{"formula": "amorphous SiO2 with 4.1 OH per nm²", "case": "reaction C6H6O3P* + H* → PhPO3H2 at a full inhibitor layer of phenylphosphonic acid (bound by PhPO3H2 + OH* → PC6H6O3* + H2O; 3.4 per nm²), 1.45 nm² cell", "xc": "r²SCAN+rVV10", "remark": "one patch of a glass that a learned potential made; the saddle may be that of another motion; the slab has a lower form", "q_Bader of the reacting Si atom at the transition state [e]": 3.31, "q_Bader of the reacting H atom at the transition state [e]": 0.62}